First-principles data

PdFe$_{5}$Pt in Cm by PBEsol+DMFT => largest lasting moment of a d shell in the paramagnet 2.385 μB, largest instantaneous moment of a d shell 2.673 μB
ordered Ta$_{0.5}$Nb$_{0.5}$Zn in P4mm by PBEsol+DMFT => largest lasting moment of a d shell in the paramagnet 0.120 μB, largest instantaneous moment of a d shell 1.758 μB, mass enhancement of the quasiparticles 1.051
NiAl$_{2}$O$_{4}$ in I4$_{1}$/amd, Rh atom occupying an Al lattice site, 1 in 8 by PBEsol+DMFT => largest lasting moment of a d shell in the paramagnet 1.906 μB, largest instantaneous moment of a d shell 1.933 μB
Fe$_{4}$Al$_{3}$Si (1 1 0) surface in P4/mmm, 7.9 Å film by PBEsol+DMFT => largest lasting moment of a d shell in the paramagnet 1.513 μB, largest instantaneous moment of a d shell 2.093 μB, mass enhancement of the quasiparticles 2.515
Mn$_{4}$CuS$_{8}$ in F$\bar{4}$3m by PBEsol+DMFT (remark: not the ground state) => largest lasting moment of a d shell in the paramagnet 3.015 μB, largest instantaneous moment of a d shell 3.279 μB
Mn$_{2}$CoAl in F$\bar{4}$3m by PBEsol+DMFT => largest lasting moment of a d shell in the paramagnet 3.169 μB, largest instantaneous moment of a d shell 3.422 μB
MgCo$_{3}$Al$_{2}$ (1 1 0) surface in P4/mmm, 4.0 Å film by PBEsol+DMFT => largest lasting moment of a d shell in the paramagnet 0.743 μB, largest instantaneous moment of a d shell 1.487 μB, mass enhancement of the quasiparticles 2.278
Zr3Mn2Au in P4/mmm by PBEsol+DMFT => largest lasting moment of a d shell in the paramagnet 0.480 μB, largest instantaneous moment of a d shell 1.926 μB
Ti$_{4}$V$_{2}$C$_{3}$N$_{3}$ in P3m1 by PBEsol+DMFT => largest lasting moment of a d shell in the paramagnet 0.283 μB, largest instantaneous moment of a d shell 1.776 μB
α-FeSi$_{2}$ by PBEsol+DMFT => largest lasting moment of a d shell in the paramagnet 0.179 μB, largest instantaneous moment of a d shell 1.572 μB
WMoCrC3 in P3m1, neutral Cr vacancy, 24-atom cell by PBEsol+DMFT => largest lasting moment of a d shell in the paramagnet 0.310 μB, largest instantaneous moment of a d shell 1.874 μB
Co$_{2}$Pt$_{3}$Cu in P4/mmm by PBEsol+DMFT => largest lasting moment of a d shell in the paramagnet 1.465 μB, largest instantaneous moment of a d shell 1.857 μB, mass enhancement of the quasiparticles 3.097
MnPd$_{5}$Bi in P4/mmm, neutral vacancy on the Pd sublattice (12-fold site), 28-atom cell by PBEsol+DMFT => largest lasting moment of a d shell in the paramagnet 4.156 μB, largest instantaneous moment of a d shell 4.227 μB
W in Pm$\bar{3}$n, Fe substitutional (12-fold site), 1 in 32 by PBEsol+DMFT => largest lasting moment of a d shell in the paramagnet 0.952 μB, largest instantaneous moment of a d shell 2.024 μB
NbInS$_{2}$ (11$\bar{2}$0) surface in P$\bar{6}$m2, 4.9 Å film by PBEsol+DMFT => largest lasting moment of a d shell in the paramagnet 0.140 μB, largest instantaneous moment of a d shell 1.661 μB, mass enhancement of the quasiparticles 1.072
NiGa$_{2}$O$_{4}$ in Imma, P atom occupying an O lattice site (next to 3 Ga and 1 Ni), 1 in 16 by PBEsol+DMFT (remark: not the ground state) => largest lasting moment of a d shell in the paramagnet 1.882 μB, largest instantaneous moment of a d shell 1.914 μB
Mn$_{2}$AgSnSe$_{4}$ in I$\bar{4}$2m, In atom occupying a Sn lattice site, 1 in 4 by PBEsol+DMFT => largest lasting moment of a d shell in the paramagnet 4.314 μB, largest instantaneous moment of a d shell 4.373 μB
Sr$_{2}$Pt$_{4}$NiGe$_{3}$ in P$\bar{4}$m2, Ga atom occupying a Pt lattice site (site 2 of 3), 25% Ga by PBEsol+DMFT => largest lasting moment of a d shell in the paramagnet 0.529 μB, largest instantaneous moment of a d shell 1.040 μB
KTiS$_{2}$ in R3m by PBEsol+DMFT => largest lasting moment of a d shell in the paramagnet 0.447 μB, largest instantaneous moment of a d shell 1.539 μB, mass enhancement of the quasiparticles 1.496
Co$_{2}$Ni$_{3}$Cu$_{2}$ in Cm by PBEsol+DMFT => largest lasting moment of a d shell in the paramagnet 1.053 μB, largest instantaneous moment of a d shell 1.673 μB, mass enhancement of the quasiparticles 2.500
wurtz-stannite Ag$_{2}$CdSiS$_{4}$, Ni atom occupying a Cd lattice site, 1 in 4 by PBEsol+DMFT => largest lasting moment of a d shell in the paramagnet 0.863 μB, largest instantaneous moment of a d shell 1.024 μB
Co$_{4}$Ni$_{8}$Cu (1 0 0) surface in C2/m, 3.9 Å film by PBEsol+DMFT => largest lasting moment of a d shell in the paramagnet 1.687 μB, largest instantaneous moment of a d shell 1.902 μB, mass enhancement of the quasiparticles 4.676
Pd$_{3}$NiSe$_{4}$ in P4$_{2}$/m, neutral vacancy on the Ni sublattice, 32-atom cell by PBEsol+DMFT => largest lasting moment of a d shell in the paramagnet 0.433 μB, largest instantaneous moment of a d shell 1.066 μB
Ti$_{4}$Pt$_{4}$GeSi$_{3}$ in I$\bar{4}$2m, Pb atom occupying a Si lattice site (site 2 of 2), 1 in 6 by PBEsol+DMFT => largest lasting moment of a d shell in the paramagnet 0.055 μB, largest instantaneous moment of a d shell 1.585 μB